Simulation summary

Task: estimate the r2SCAN result for monoclinic SmNbO4(010) surface (5.5 Å film).
Answer: largest spin moment on one atom 4.909 μB

Task: estimate the PBEsol result for ZrTiMoPd (#216).
Answer: density of states within about 0.4 eV of the Fermi level 0.603 states/eV per atom